Computed values

Te3Y (I41/amd) by r2SCAN+rVV10 => Drude plasma frequency for E ∥ b 7.33 eV, plasma frequency ω_p along c 0.54 eV, maximum plasma frequency over all directions 7.33 eV
LiHfZrRh2CuSn2 (R3m), temperature: 300, mass of: Hf, mass: 91.2 by Boltzmann equation in r2SCAN+rVV10, with Hf's mass set to 91.2 => wave-like tunneling fraction of the lattice thermal conductivity at 300 K from the Boltzmann transport equation in r2SCAN with the mass of one element altered 11.84 %, four-phonon contribution to the total scattering rate of heat-carrying phonons at 300 K with one element's mass modified (BTE, r2SCAN) 20.6 %, mean free path Λ_50 at which the normalized cumulative κ_lat reaches 0.5 (r²SCAN BTE, one element's mass modified, T = 300 K) 12.6 nm, a-axis lattice thermal conductivity κ_lat at 300 K with mass substitution on one element (r2SCAN, phonon BTE) 2.15 W/m·K, phonon thermal conductivity along the b axis at T = 300 K from r²SCAN Boltzmann transport calculations with the mass of one atomic species modified 2.15 W/m·K, c-axis lattice thermal conductivity at 300 K from the Boltzmann transport equation in r2SCAN with the atomic mass of one element altered 2.35 W/m·K